First-principles data

Crystal  Space group  Case  expt.  Theory  Result
Ga2GeO5  Pnnm, No. 58  -  density = 4.98 g/cm³  r2SCAN  crystal density 4.96 g/cc; formation energy ΔE_cp relative to the most competing phases 84 meV/atom; E_coh per atom 4.87 eV per atom
Ba23Ca17O40  No. 143  spin-unpolarized  -  r2SCAN  calculated direct band gap 2.11 eV
BiRuO4  C2/c, No. 15  -  -  HSE06  calculated direct band gap 1.56 eV
HgGeMoBr6  P-1  -  -  r2SCAN+rVV10  crystal density 5.26 g/cc; formation energy ΔE_cp relative to the most competing phases 35 meV/atom; E_coh per atom 2.80 eV per atom